Calculated properties

r2SCAN+SOC gives BaEuI2F2 (P4mm) a magnetocrystalline anisotropy constant of 0.027 MJ/m³ and an anisotropy energy E_ani of 0.027 meV per magnetic atom.

r2SCAN meta-GGA predicts that the 193Ir Mössbauer spectrum of CaIr4Zn8 (I4/mmm) has an electric quadrupole splitting at the iridium nucleus of -4.84 mm/s, a principal component of the electric field gradient at the iridium site of -31.2 ×10²¹ V/m² and an EFG asymmetry parameter η at the Ir site of 0.15.

r2SCAN meta-GGA predicts that TiFeGe (Pnma) has a magnetic ordering (Curie) temperature of 724 K, a magnetic transition temperature from mean-field theory (MFT) of 1120 K, a θ_CW of 1120 K, a bandwidth of the spin-wave dispersion of 468 meV, a spin-wave stiffness of 557 meV Å² and an exchange stiffness constant of 11 pJ/m.

r2SCAN meta-GGA gives La2Pt3AuAl4 (P-4m2) a principal component of the electric field gradient at the gold site of 1.93 ×10²¹ V/m² and an EFG asymmetry parameter η at the Au site of 0.00.

r2SCAN meta-GGA predicts that the 197Au Mössbauer spectrum of Nb4AuInC2 (P-6m2) has an electric quadrupole splitting at the gold nucleus of -3.76 mm/s, a principal component of the electric field gradient at the gold site of -35.4 ×10²¹ V/m² and an EFG asymmetry parameter η at the Au site of 0.00.

r2SCAN+SOC predicts that TiFeAl (Cmcm) has a magnetocrystalline anisotropy constant of 0.32 MJ/m³, an anisotropy energy E_ani of 0.087 meV per magnetic atom, a μ₀H_a of 2.3 T, a hardness parameter κ of 1.77 and an upper bound on (BH)_max of 26 kJ/m³.

r2SCAN+SOC gives HfTiAu4 (P4/mmm) a magnetocrystalline anisotropy constant of 0.52 MJ/m³ and an anisotropy energy E_ani of 0.35 meV per magnetic atom.

r2SCAN+SOC predicts that VMnPd6 (P4/mmm) has an orbital moment μ_L of V for spins parallel to the c axis of 0.021 μ_B, an orbital moment μ_L of Mn for spins parallel to the c axis of 0.015 μ_B, a V orbital moment for magnetization along the a axis of 0.020 μ_B and a Mn orbital moment for magnetization along the a axis of 0.015 μ_B.

r2SCAN meta-GGA predicts that Mg8Pt2Ge (Immm) has a principal component of the electric field gradient at the platinum site of -7.94 ×10²¹ V/m² and an EFG asymmetry parameter η at the Pt site of 0.30.

r2SCAN meta-GGA gives RbLi2Ga2(BO3)3 (P2/c) (at 600 K) a median group velocity of heat-carrying phonons along the direction of highest thermal conductivity of 1.7 km s⁻¹ and a median relaxation time of heat-carrying phonons along the highest-κ direction of 2.3 ps.

r2SCAN meta-GGA predicts that LaTa3O9 (Pnma) (at 300 K) has a median τ_ph (heat carriers, lowest-κ direction) of 2.4 ps.

r2SCAN meta-GGA predicts that InPO4·2H2O (P21/c) (at 300 K) has a phononic part of the thermal conductivity for heat flow along the crystallographic a axis of 2.3 W m-1 K-1 and a lattice thermal conductivity along [010] of 2.2 W m-1 K-1.

r2SCAN meta-GGA gives Pt2Cu5B (Pbam) a principal component of the electric field gradient at the platinum site of -13.4 ×10²¹ V/m² and an EFG asymmetry parameter η at the Pt site of 0.52.

HSE06 hybrid DFT predicts that K2RuOs3O12 (C2) has a calculated minimum vertical gap between the valence and conduction bands of 0.32 eV.

r2SCAN+rVV10 with HSE06 band edges gives the hexagonal CaAgAs(10-10)/orthorhombic Y3TaO7(110) heterojunction (remark: this method missed its lab check) a conduction-band edge of the film above that of the substrate of -0.93 eV.

HSE06+SOC gives electrons in ReP3 (Pnma) a Seebeck coefficient S at T = 900 K and doping concentration 1e+18 cm⁻³ of -58 μV K⁻¹, a Seebeck coefficient S at T = 900 K and doping concentration 1e+19 cm⁻³ of -219 μV K⁻¹, a Seebeck coefficient S at T = 900 K and doping concentration 1e+20 cm⁻³ of -300 μV K⁻¹ and a Seebeck coefficient S at T = 900 K and doping concentration 1e+21 cm⁻³ of -162 μV K⁻¹.

r2SCAN+rVV10 with HSE06 band edges predicts that SrLaSbTe (R3m) has an n-type doping limit below the CBM of -0.26 eV.

r2SCAN meta-GGA predicts that Ti5Mn4Pt (P4/mmm) has a principal component of the electric field gradient at the platinum site of -20.7 ×10²¹ V/m² and an EFG asymmetry parameter η at the Pt site of 0.00.

r2SCAN+SOC gives La2CoZnN (P4/mmm) a magnetocrystalline anisotropy constant of 0.039 MJ/m³ and an anisotropy energy E_ani of 0.025 meV per magnetic atom.

r2SCAN meta-GGA gives La3Ir2 (P-3m1) a principal component of the electric field gradient at the iridium site of -15.4 ×10²¹ V/m², an EFG asymmetry parameter η at the Ir site of 0.00, an Ir quadrupolar coupling magnitude of 304 MHz and a highest NQR transition frequency for Ir of 152 MHz.

r2SCAN meta-GGA predicts that Sc4Rh2PtAu (R-3m) has a principal component of the electric field gradient at the platinum site of 1.66 ×10²¹ V/m², an EFG asymmetry parameter η at the Pt site of 0.00, a principal component of the electric field gradient at the gold site of -1.54 ×10²¹ V/m² and an EFG asymmetry parameter η at the Au site of 0.00.

r2SCAN+SOC predicts that W3Se2S4 (P3m1) (remark: The undoped crystal's own electrons and holes change the coefficient by 10 μV/K or more up to 10¹⁹ per cm³ at 900 K, and the second set's often at heavier doping and lower temperature too. Those values hang on the gap, and on giving electrons and holes the same relaxation time. r2SCAN usually makes a gap too narrow. HSE06 gives these bands a gap of 1.06 eV) has a Seebeck coefficient along c at zero doping and T = 600 K of -560 μV K⁻¹.

r2SCAN meta-GGA predicts that TaPd8Au2 (C2/m) has an Au quadrupolar coupling magnitude of 22.5 MHz and a highest NQR transition frequency for Au of 12.9 MHz.

r2SCAN with HSE06 band edges gives F incorporated on the O sublattice in LaZnSbO (P4/nmm) (in the growth that favours it most) (remark: further charges may be stable) an E_form (E_F at midgap) of 0.15 eV.

r2SCAN+rVV10 with HSE06 band edges predicts that bismuth oxyiodide monolayer supported on tantalum nitride (100) (remark: this method failed a lab check: a barrier's change between two contacts, against spectra) has an electron Schottky barrier of -0.893 eV.

r2SCAN+SOC gives Fe2RuSi (P4mm) a magnetocrystalline anisotropy constant of 1.36 MJ/m³ and an anisotropy energy E_ani of 0.20 meV per magnetic atom.

HSE06+SOC gives Ru4Al3B2 (P4/mmm) an undoped thermopower at room temperature with ∇T along a of -1 μV K⁻¹, an undoped thermopower at 600 K with ∇T along a of 1 μV K⁻¹, an undoped thermopower at 900 K with ∇T along a of 6 μV K⁻¹, a Seebeck coefficient along c at zero doping and T = 300 K of 0 μV K⁻¹, a Seebeck coefficient along c at zero doping and T = 600 K of 0 μV K⁻¹ and a Seebeck coefficient along c at zero doping and T = 900 K of 1 μV K⁻¹.

HSE06 hybrid DFT gives Cu on the Be site in stannite Cu2BeSnS4 a transition level ε(0/-1) measured from the VBM of 0.25 eV and a transition level ε(0/-1) measured down from the CBM of 0.91 eV.

r2SCAN meta-GGA predicts that Pt2Au3Zn4 (C2/m) has a principal component of the electric field gradient at the platinum site of 12.8 ×10²¹ V/m² and an EFG asymmetry parameter η at the Pt site of 0.18.

r2SCAN meta-GGA predicts that Sc8MnAl2 (Immm) has a mean spins by Hirshfeld partitioning (Mn) of 3.03 μB.

r2SCAN+rVV10 gives Fd-3m Si(111) on Pbam Pb3O4(110) a work of interfacial separation of 1.67 J/m^2 and an interface dipole Δ of -0.03 eV.

r2SCAN meta-GGA predicts that CsCa(CO3)F (P-62m) (at 300 K) has a lattice contribution to the thermal conductivity along c within one grain of size 100 nm of 2.3 W m-1 K-1.